Simulation summary

Q: What does HSE06 give for tetragonal MgAg2SiTe4 (space group #121)?
A: The calculated band gap Eg is 1.45 eV.

Q: What does SG4 give for rhombohedral Ni3Ge2 (space group #166)?
A: The calculated band gap Eg is 0.00 eV.